Calculated properties

| compound | system | theory | remark | result |
|---|---|---|---|---|
| the gas-phase oxidative addition IrH(CO)3 + NH3 → IrH2(NH2)(CO)3 | - | PBE0-D3(BJ)//ωB97X-D3(BJ) | the same calculation in ωB97M-V missed its lab check on transition metals' reaction enthalpies | ΔH_rxn at 298 K 25.7 kJ/mol |
| gas-phase abstraction reaction of H atoms with NbI5 to give NbI4 and HI | - | CCSD(T)//ωB97X-D3(BJ) | the same calculation in ωB97M-V missed its lab check on transition metals' reaction enthalpies | ΔH_rxn at 298 K -166.6 kJ/mol |
| the gas-phase reaction Lu(NEt2)3 → LuH(NEt2)2 + EtN=CHMe | - | ωB97M-V//PBE0-D3(BJ) | not checked against measurements | enthalpy of reaction at 298 K 174.0 kJ/mol; G(products) − G(reactants) at 298 K and 1 bar 115 kJ/mol; G(products) − G(reactants) at 500 K and 1 bar 71 kJ/mol; G(products) − G(reactants) at 700 K and 1 bar 28 kJ/mol |
| the gas-phase reaction PdCp(allyl) + HF → PdCpF + propene | - | CCSD(T)//PBE0-D3(BJ) | not checked against measurements; a ground state's spin is unsure | enthalpy of reaction at 298 K 161.6 kJ/mol |
| gas-phase reaction InH2(NiPr2) → InH3 + iPrN=CMe2 | - | r2SCAN-D4//PBE0-D3(BJ) | not checked against measurements | enthalpy of reaction at 298 K 84.6 kJ/mol |
| gas-phase reaction TiBr4 + H2O → TiBr3(OH) + HBr | - | PBE0-D3(BJ) | not checked against measurements | enthalpy of reaction at 298 K 16.4 kJ/mol; ΔS of reaction at T = 298 K and p = 1 bar 33 J/(mol K) |
| the gas-phase reaction MoO2(NMe2)2 → MoO2H(NMe2) + MeN=CH2 | - | ωB97M(2)//PBE0-D3(BJ) | not checked against measurements | enthalpy of reaction at 298 K 168.3 kJ/mol |
| gas-phase reaction AlCl2(OtBu) → AlCl2(OH) + Me2C=CH2 | - | ωB97M-V//PBE0-D3(BJ) | not checked against measurements | enthalpy of reaction at 298 K 62.2 kJ/mol; G(products) − G(reactants) at 298 K and 1 bar 8 kJ/mol; G(products) − G(reactants) at 500 K and 1 bar -32 kJ/mol; G(products) − G(reactants) at 700 K and 1 bar -72 kJ/mol |
| homogeneous gas reaction B(CH3)3 + SiH2 → CH3B(CH3)SiH2CH3 (bond insertion) | - | CCSD(T)//ωB97X-D3(BJ) | - | ΔH_rxn at 298 K -191.9 kJ/mol |
| ligand-exchange pathway from Nb(CH3)3Cl2 + AlH3 to NbH(CH3)3Cl + AlH2Cl in the gas phase | - | r2SCAN-D4//ωB97X-D3(BJ) | not checked against measurements | ΔH_rxn at 298 K 6.2 kJ/mol |
| gas-phase reaction Rh(acac)3 → Rh(acac)2 + acac | acac: acetylacetonate | RPBE//PBE0-D3(BJ) | not checked against measurements | enthalpy of reaction at 298 K 215.8 kJ/mol |
| addition reaction WOCl4 + HI → W(OH)Cl4I in the gas phase | - | CCSD(T)//ωB97X-D3(BJ) | not checked against measurements | ΔH_rxn at 298 K 52.6 kJ/mol |
| gas-phase reaction TaCl5 + NH3 → TaCl4(NH2) + HCl | - | PBE0-D3(BJ) | not checked against measurements | enthalpy of reaction at 298 K 18.6 kJ/mol; ΔS of reaction at T = 298 K and p = 1 bar 2 J/(mol K) |
| gas-phase reaction SiI2(CH3)2 → SiI2CH3 + CH3 | - | rev-vdW-DF2//PBE0-D3(BJ) | not checked against measurements | enthalpy of reaction at 298 K 346.1 kJ/mol |
| gas-phase reaction MoOF4 + Si(OCH3)(OSiH3)3 → MoO(CH3O)F3 + SiF(OSiH3)3 | second reactant: a molecular model of a methoxy group; surface modeled: silica | PBE0-D3(BJ)//ωB97X-D3(BJ) | not checked against measurements | ΔH_rxn at 298 K -43.6 kJ/mol |
| gas-phase reaction Zr(CH3)2Cp2 → Zr(CH3)2Cp + Cp | - | ωB97M-V//PBE0-D3(BJ) | not checked against measurements | enthalpy of reaction at 298 K 432.5 kJ/mol |